Calculated properties

Task: estimate the transition-state theory on rev-vdW-DF2//r2SCAN+rVV10 result for the reaction Hf(NMe2)4 → C8H23HfN4* + H* (by C-H scission; Hf(NMe2)4 = tetrakis(dimethylamido)hafnium) at a full inhibitor layer of butylphosphonic acid (bound by BuPO3H2 → PC4H10O3* + ½ H2; 5.9 per nm²), less one molecule per cell, on clean (110) facet of Mo (in-plane cell area 1.54 nm², pressure of the gas 10 Pa) (remark: not checked against measurements; a structure isn't fully relaxed; from a constrained structure, not a true saddle; the inhibitors move aside, over an unknown barrier; the reference layer relaxed to a lower form; with estimated vibrations).
Answer: log10 of the rate constant from the adsorbed state in s⁻¹ at 250 °C -61.7

Task: estimate the transition-state theory on rev-vdW-DF2//r2SCAN+rVV10 result for the reaction [C4H9O3P]H* + Mo(NtBu)2(NMe2)2 → [C4H9O3P]Mo(NtBu)2(NMe2)* + HNMe2 (Mo(NtBu)2(NMe2)2 = bis(tert-butylimido)bis(dimethylamido)molybdenum) at a full inhibitor layer of butylphosphonic acid (bound by BuPO3H2 + OH* → PC4H10O3* + H2O; 5.4 per nm²) on amorphous Al2O3 with 7.2 OH/nm² (in-plane cell area 1.11 nm², pressure of the gas 10 Pa) (remark: not checked against measurements; a chelated product may be lower; one patch of a glass that a learned potential made; the reference layer relaxed to a lower form; the slab has a lower form; with estimated vibrations).
Answer: decadic logarithm of the reverse reaction rate constant, k in s⁻¹, at 250 °C 10.9, Arrhenius activation energy for desorption of the gaseous product at 250 °C 0.14 eV and log10 of the rate coefficient for desorption of the gaseous product in s⁻¹ at 250 °C 12.2

Q: What does RPBE//r2SCAN+rVV10 give for the etch step (*O)2(*SiH)SiH + HCl(g) → (*O)(*SiH)SiHCl + *OH (HCl breaking the Si-O back bond; O inserted in two of its back bonds) on H-Si(100) surface (2×1, 1 H on each dimer atom) (supercell cross-section 1.18 nm²) (remark: r2SCAN+rVV10 missed its lab check on barriers)?
A: The energy barrier from the adsorbed reactants to the transition state is 0.74 eV, the transition-state energy relative to the separated reactants is 0.81 eV, the reverse activation energy is 0.62 eV and the effective barrier (largest energy rise from an earlier to a later state along the pathway) is 0.81 eV.

Q: What does r2SCAN+rVV10 give for MoO2Cl2 adsorbed on a full inhibitor layer of hexafluoroacetylacetone (enol) (bound by Hhfac + NH2* → C5HO2F6* + NH3; 1.7 per nm²) on amorphous Si3N4, surface groups: 4.3 NH2/nm² + 4.3 NH/nm² (simulation cell cross-section 1.16 nm²) (remark: not checked against measurements; one patch of a glass that a learned potential made; the slab has a lower form)?
A: The molecular adsorption energy, E(surface + molecule) − E(surface) − E(molecule) is -0.48 eV.

Q: What does r2SCAN+rVV10 give for the reaction O-H* + RuO4 → O-RuO3(OH)* at a full inhibitor layer of butanoic acid (bound by nPrCOOH + OH* → C4H7O2* + H2O; 3.4 per nm²), less one molecule per cell, on amorphous SiO2 with 4.1 OH/nm² (simulation cell cross-section 1.45 nm²) (remark: one patch of a glass that a learned potential made; the slab has a lower form)?
A: The rTS(H–O), shortest of 4 reacting contacts is 1.06 Å, the reacting hydrogen–oxygen distance at the transition state, longest of 4 is 1.42 Å and the dTS(Ru–O), reacting atoms is 2.21 Å.

Task: estimate the r2SCAN+rVV10 result for monolayer MoS2, after adsorbing 11.5 Cl per nm² (1.40 nm² cell) (remark: a rebuilt layer, which a real surface needn't reach; from a provisional projection).
Answer: ICOHP(Cl-Mo), mean for added Cl bonded to 1 Mo -4.26 eV and average covalent bond order ICOBI between Cl and Mo for newly added Cl bonded to 1 Mo 0.86

Q: What does rev-vdW-DF2 give for BHCl on the (111) surface of iridium?
A: The shortest B–Ir bond length between adsorbate and surface is 2.15 Å, the shortest Cl–Ir bond length between adsorbate and surface is 2.43 Å, the B-H bond length of the adsorbed species is 1.20 Å and the B-Cl bond length of the adsorbed species is 1.94 Å.

Task: estimate the PBE0-D3(BJ)//ωB97X-D3(BJ) result for electron-induced heterolysis of gas-phase Ni(NH3) into the Ni anion and the NH3 cation (remark: not checked against measurements; a ground state's spin is unsure).
Answer: 0 K thermochemical threshold energy 9.69 eV

Q: What does LC-ωPBE + transition-state theory with a kT/h prefactor give for a Ga dangling bond (two As and one O neighbours) near the interface of Al2O3 on Ga-terminated GaAs(001) (0.5 Å into the GaAs from interface 2, the lower cation-terminated (001) face of GaAs against Al2O3, total charge 0, reaction: Ga• + HF → Ga-F + H) (remark: one path at one site in one model; the released atom ends up bonded, not free; not checked against measurements)?
A: The decadic logarithm of the ZPVE-corrected rate constant of the reverse reaction in s⁻¹ at 125 °C is -1.3 and the decadic logarithm of the ZPVE-corrected rate constant of the reverse reaction in s⁻¹ at 400 °C is 4.7.

Q: What does DFT (PBEsol) give for diffusion of the Ti_{Rh}-V_{Rh} complex in face-centered cubic rhodium (path: the lowest for long-range travel)?
A: The migration energy ΔEm is 1.95 eV.

Q: What does ωB97M-V without VV10//ωB97X-D3(BJ) give for gaseous HfF2(NH2) (name: amidodifluorohafnium)?
A: The dipole moment is 2.32 D.

Q: What does r2SCAN+rVV10 give for polar orthorhombic (Pca21) ZrO2 with Sb on 12.5% of the cation sites and compensating vacancies on 3.12% of the O sites (stress-free cell, one SQS of composition Zr28Sb4O62, uniform +P to -P reversal, polar ↔ spacer layers) (remark: not checked against measurements)?
A: The ferroelectric switching barrier is 39.7 meV per formula unit, the energy difference between the reversed and initial states at fixed dopant positions is 33.8 meV per formula unit and the spontaneous polarization Ps (half the switched charge along c) is 38.9 μC/cm².

Task: estimate the rev-vdW-DF2//r2SCAN+rVV10 result for the etch step (*Si)2(*SiH)Ge(OH) + H2O(g) + H2O(g) → (*Si)(*SiH)Ge(OH)2 + *SiH + H2O(g) (H2O breaking the Ge-Si back bond, with a second H2O as the proton's relay) on Si0.5Ge0.5(100)-2×1 with one H saturating the dangling bond of each dimer atom (attack on the 2.41 Å bond of the Ge with pre-reaction bonds to O (1.81 Å) and Si (2.40, 2.41, 2.46 Å), in a cell of 1.22 nm²) (remark: not checked against measurements; one random arrangement of the alloy).
Answer: pre-reaction coadsorption energy of the two molecules (negative values indicate binding) -0.90 eV, ΔE_rxn with reactants and products at infinite separation 0.32 eV, energy of the adsorbed products relative to the separated reactants -0.13 eV and desorption energy E_des of the volatile product 0.45 eV

Q: What does HSE06 on r2SCAN geometries give for an In atom (bonded to 5 O at 2.11 to 2.30 Å) in amorphous In-Ga-Zn-O (In:Ga:Zn = 2:2:1) (undefected host, quenched structure no. 8) (remark: such values missed their lab check, which had only other elements; a learned potential made the glass)?
A: The QCC C_Q for In-115 is 279 MHz.

Task: estimate the transition-state theory with Eckart tunneling on ωB97M-V//ωB97X-D3(BJ) result for the gas-phase silylation HfI4 + SiH4 → Hf(SiH3)I3 + HI (remark: not checked against measurements).
Answer: common logarithm of the high-pressure limiting rate coefficient in cm³ molecule⁻¹ s⁻¹ at 100 °C -40.2, common logarithm of the high-pressure limiting rate coefficient in cm³ molecule⁻¹ s⁻¹ at 200 °C -34.2, common logarithm of the high-pressure limiting rate coefficient in cm³ molecule⁻¹ s⁻¹ at 300 °C -30.3 and common logarithm of the high-pressure limiting rate coefficient in cm³ molecule⁻¹ s⁻¹ at 400 °C -27.4

Task: estimate the r2SCAN+rVV10 result for tricarbonyl(2,3-dimethylbutadiene)ruthenium adsorbed on TiN(111), with a full layer of O in the places of the next N, and H on one O in three (molecular adsorbate, areal density 1.08 nm⁻²) (remark: an idealized termination).
Answer: adsorbate charge state from Bader charge analysis (net charge, electron gain negative) 0.03 e and work function change upon adsorption 0.77 eV